DFT results

Ba2ZrTiO6 [Amm2, No. 38], -0.5% uniaxial strain along [100]
functional: DFT (PBE)
electron effective mass: 0.73 electron masses

InGa2AlSe4 [P3m1, No. 156], -2% biaxial strain in the (0001) plane
functional: DFT-LDA
electron effective mass: 0.45 electron masses

Cs3TaNb2O9 [P4mm, No. 99]
functional: DFT (PBEsol)
electron effective mass: 0.47 electron masses

SnGeSi2O8 [C2, No. 5]
functional: DFT (PBEsol)
electron effective mass: 0.60 electron masses